Calculated properties

Ba$_2$PbTe$_3$ in P-3m1 (-2% (0001) biaxial strain) was studied in GGA-PBEsol, where its theoretical bandgap equals 1.7 eV.
CdAl2O4 in R3m was studied in EV93, where its average ε$_∞$ equals 3.532, its isotropically averaged refractive index n(λ → ∞) equals 1.879 and its n$_e$ − n$_o$ equals 0.032.